Calculated properties

At the r2SCAN with HSE06 band edges level, the point defect La_{Ba} in orthorhombic barium germanate (in the growth regime where the defect forms most readily) shows a formation energy ΔE_f with the Fermi level at the center of the bandgap of -0.07 eV.

At the r2SCAN with HSE06 band edges level, the point defect Mg_{Ga} in Na8Ga2O7 (space group P2_1/c) (Wyckoff site 4e at 0.19, 0.72, 0.15, growth conditions giving the lowest defect formation energy) (remark: further charges may be stable) shows a formation energy ΔE_f with the Fermi level at the center of the bandgap of 0.52 eV.

According to r2SCAN with HSE06 band edges, the point defect Cr_{Ta} in Sr2GaTaO6 (strontium gallium tantalate) (space group I4/m) (in the growth regime where the defect forms most readily) has a formation energy ΔE_f with the Fermi level at the center of the bandgap of 0.00 eV.

According to r2SCAN with HSE06 band edges, Al on Ti's site in orthorhombic Y2TiO5 (space group Pnma) (in the growth that favours it most) has a formation energy ΔE_f with the Fermi level at the center of the bandgap of 0.20 eV.